{"compound": "(11-20)-oriented Y2Mg6Ca surface", "space_group": "P6/mmm, hexagonal", "system": "13.5 Å thin film", "method": "optB88-vdW", "remark": "doubtful: it includes the strain energy of another functional's geometry", "surface energy [J/m2]": 0.86}
{"compound": "Ru2CoNi", "space_group": "P-6m2", "system": "(11-20) surface, 3.9 Å film", "method": "PET-OMat-S (machine-learned potential)", "surface energy [J/m2]": 2.67}
{"compound": "(10-10)-oriented Mo3V3Sb2 surface", "space_group": "R32, rhombohedral", "system": "8.1 Å thin film", "method": "r2SCAN+SOC", "remark": "doubtful: it includes the strain energy of another functional's geometry", "surface energy [J/m2]": 2.07}
{"compound": "(10-10)-oriented AgMgCl3 surface", "space_group": "P-31m, trigonal", "system": "11.4 Å thin film", "method": "GGA-PBEsol", "surface energy [J/m2]": 0.25}
{"compound": "(100)-oriented SnAgNi2 surface", "space_group": "Ama2, orthorhombic", "system": "6.6 Å thin film", "method": "PET-MAD-S 1.6 (machine-learned potential)", "surface energy [J/m2]": 1.05}
{"compound": "(110)-oriented MnCrNb2 surface", "space_group": "Fm-3m, cubic", "system": "4.3 Å thin film", "method": "DFT-LDA", "remark": "doubtful: it includes the strain energy of another functional's geometry", "surface energy [J/m2]": 3.02}
{"compound": "(11-20)-oriented PdPtMg4Ge2 surface", "space_group": "P-6m2, hexagonal", "system": "10.9 Å thin film", "method": "PET-MAD-S 1.6 (machine-learned potential)", "surface energy [J/m2]": 1.00}
{"compound": "(10-10)-oriented Ga3RhSc2 surface", "space_group": "P6_3/mmc, hexagonal", "system": "13.6 Å thin film", "method": "GGA-PBEsol", "surface energy [J/m2]": 1.39}